r2SCAN gives ScIrPtZn (F-43m, cubic) a ⟨V_Bader⟩(Sc) of 9.0 Å³, a ⟨V_Bader⟩(Ir) of 20.7 Å³, a ⟨V_Bader⟩(Pt) of 20.5 Å³ and a ⟨V_Bader⟩(Zn) of 11.0 Å³.
r2SCAN predicts that Cu2NiSe2 (Ibam, orthorhombic) has a ⟨V_Bader⟩(Cu) of 12.1 Å³, a ⟨V_Bader⟩(Ni) of 11.0 Å³ and a ⟨V_Bader⟩(Se) of 20.8 Å³.
r2SCAN predicts that Ag2Ga2Bi (P4/mbm, tetragonal) has a ⟨V_Bader⟩(Ag) of 19.7 Å³, a ⟨V_Bader⟩(Ga) of 18.0 Å³ and a ⟨V_Bader⟩(Bi) of 27.4 Å³.
r2SCAN gives TiCuZn6 (Amm2, orthorhombic) a ⟨V_Bader⟩(Ti) of 11.1 Å³, a ⟨V_Bader⟩(Cu) of 14.1 Å³ and a ⟨V_Bader⟩(Zn) of 14.6 Å³.
r2SCAN predicts that TmScO2Te (P21/m, monoclinic) has a ⟨V_Bader⟩(Tm) of 13.6 Å³, a ⟨V_Bader⟩(Sc) of 9.8 Å³, a ⟨V_Bader⟩(O) of 13.2 Å³ and a ⟨V_Bader⟩(Te) of 41.1 Å³.
r2SCAN gives Y2CoGa (Amm2, orthorhombic) a ⟨V_Bader⟩(Y) of 17.9 Å³, a ⟨V_Bader⟩(Co) of 26.3 Å³ and a ⟨V_Bader⟩(Ga) of 27.1 Å³.
r2SCAN gives Cs5Cd2Tl11 (Amm2, orthorhombic) a ⟨V_Bader⟩(Cs) of 46.4 Å³, a ⟨V_Bader⟩(Cd) of 21.9 Å³ and a ⟨V_Bader⟩(Tl) of 38.9 Å³.
r2SCAN predicts that Hf2Mn2Al (P4/mbm, tetragonal) has a ⟨V_Bader⟩(Hf) of 16.0 Å³, a ⟨V_Bader⟩(Mn) of 18.8 Å³ and a ⟨V_Bader⟩(Al) of 17.4 Å³.
r2SCAN predicts that ε-AuSn2 has a ⟨V_Bader⟩(Au) of 25.2 Å³ and a ⟨V_Bader⟩(Sn) of 24.4 Å³.
r2SCAN predicts that Ti2PdC (R3m, rhombohedral) has a ⟨V_Bader⟩(Ti) of 9.4 Å³, a ⟨V_Bader⟩(Pd) of 21.0 Å³ and a ⟨V_Bader⟩(C) of 12.6 Å³.
r2SCAN+rVV10 predicts that Li3(TeO3)(OH) (P21/m, monoclinic) has a ⟨V_Bader⟩(Li) of 3.0 Å³, a ⟨V_Bader⟩(H) of 2.8 Å³, a ⟨V_Bader⟩(Te) of 20.0 Å³ and a ⟨V_Bader⟩(O) of 17.5 Å³.
r2SCAN predicts that Sr3Zn11 (Immm, orthorhombic) has a ⟨V_Bader⟩(Sr) of 18.6 Å³ and a ⟨V_Bader⟩(Zn) of 20.1 Å³.
r2SCAN+rVV10 gives C10H6CoN6NaO8 (P-1, triclinic) a ⟨V_Bader⟩(Na) of 8.5 Å³, a ⟨V_Bader⟩(Co) of 7.3 Å³, a ⟨V_Bader⟩(C) of 8.2 Å³, a ⟨V_Bader⟩(O) of 15.7 Å³, a ⟨V_Bader⟩(N) of 11.4 Å³ and a ⟨V_Bader⟩(H) of 5.4 Å³.
r2SCAN predicts that Ba13In2 (P-1, triclinic) has a ⟨V_Bader⟩(Ba) of 56.2 Å³ and a ⟨V_Bader⟩(In) of 70.0 Å³.
r2SCAN predicts that La3AcO4Cl4 (Pmm2, orthorhombic) has a ⟨V_Bader⟩(La) of 19.3 Å³, a ⟨V_Bader⟩(Ac) of 21.6 Å³, a ⟨V_Bader⟩(O) of 13.1 Å³ and a ⟨V_Bader⟩(Cl) of 27.4 Å³.
r2SCAN+rVV10 predicts that C24H16HgMn2N4S6Sb2 (P-1, triclinic) has a ⟨V_Bader⟩(N) of 13.2 Å³, a ⟨V_Bader⟩(H) of 6.6 Å³, a ⟨V_Bader⟩(Mn) of 11.4 Å³, a ⟨V_Bader⟩(Hg) of 26.8 Å³, a ⟨V_Bader⟩(C) of 9.9 Å³ and a ⟨V_Bader⟩(Sb) of 26.4 Å³.
r2SCAN gives Mn2Pd8Te (C2/m, monoclinic) a ⟨V_Bader⟩(Mn) of 11.1 Å³, a ⟨V_Bader⟩(Pd) of 16.3 Å³ and a ⟨V_Bader⟩(Te) of 18.6 Å³.
r2SCAN gives CaIr6In6 (Immm) a ⟨V_Bader⟩(Ca) of 13.5 Å³, a ⟨V_Bader⟩(Ir) of 20.6 Å³ and a ⟨V_Bader⟩(In) of 17.3 Å³.
r2SCAN predicts that CaCdGe (P-62m) has a ⟨V_Bader⟩(Ca) of 14.5 Å³, a ⟨V_Bader⟩(Cd) of 23.8 Å³ and a ⟨V_Bader⟩(Ge) of 30.6 Å³.
r2SCAN gives Pd7InAs2 (I4/mmm) a ⟨V_Bader⟩(Pd) of 17.1 Å³, a ⟨V_Bader⟩(In) of 15.0 Å³ and a ⟨V_Bader⟩(As) of 14.8 Å³.
r2SCAN predicts that HfZr2RhAu2Al3 (Amm2) has a ⟨V_Bader⟩(Hf) of 14.4 Å³, a ⟨V_Bader⟩(Zr) of 14.4 Å³, a ⟨V_Bader⟩(Rh) of 31.0 Å³, a ⟨V_Bader⟩(Au) of 30.2 Å³ and a ⟨V_Bader⟩(Al) of 8.9 Å³.
r2SCAN gives Cu3Ag (Imma) a ⟨V_Bader⟩(Cu) of 12.0 Å³ and a ⟨V_Bader⟩(Ag) of 15.8 Å³.
r2SCAN gives Mg5ZrAg6 (Immm, orthorhombic) a ⟨V_Bader⟩(Mg) of 6.4 Å³, a ⟨V_Bader⟩(Zr) of 15.9 Å³ and a ⟨V_Bader⟩(Ag) of 29.1 Å³.
r2SCAN gives ScVGe (I4/mmm, tetragonal) a ⟨V_Bader⟩(Sc) of 11.8 Å³, a ⟨V_Bader⟩(V) of 14.1 Å³ and a ⟨V_Bader⟩(Ge) of 27.3 Å³.